DFT results

Y4CPSe2 (space group P2/m) by r2SCAN → band centre from the Fermi level (filled shells, Se 4p) -4.33 eV
NaNiUS3 (space group Cmcm) by r2SCAN → band centre from the Fermi level (filled shells, S 3p) -3.72 eV
monoclinic As₃PSe₂Y₆ (space group C2/m, #12) by r2SCAN → band centre from the Fermi level (filled shells, P 3p) -3.19 eV, electrons per atom (filled shells, Se 4p) 4.7, band centre from the Fermi level (filled shells, Se 4p) -4.81 eV
KMnUS3 (space group Cmcm) by r2SCAN → band centre from the Fermi level (filled shells, U 5f) -0.86 eV, electrons per atom (filled shells, S 3p) 4.8, band centre from the Fermi level (filled shells, S 3p) -3.96 eV
orthorhombic Cl₆CoTl₃ (space group Cmc2₁, #36) by r2SCAN+U+rVV10 → band centre from the Fermi level (filled shells, Cl 3p) -2.32 eV
monoclinic La₅STe₅ (space group C2/m, #12) by r2SCAN+rVV10 → band centre from the Fermi level (filled shells, Te 5p) -3.30 eV, electrons per atom (filled shells, S 3p) 4.6, band centre from the Fermi level (filled shells, S 3p) -4.52 eV
monoclinic As₃Hf₂Sc (space group C2/m, #12) by r2SCAN → band centre from the Fermi level (filled shells, As 4p) -3.62 eV
cubic InRu₄Sb₁₂ (space group Im3̄, #204) by r2SCAN → band centre from the Fermi level (filled shells, Sb 5s) -8.89 eV, electrons per atom (filled shells, Sb 5p) 3.2, band centre from the Fermi level (filled shells, Sb 5p) -2.65 eV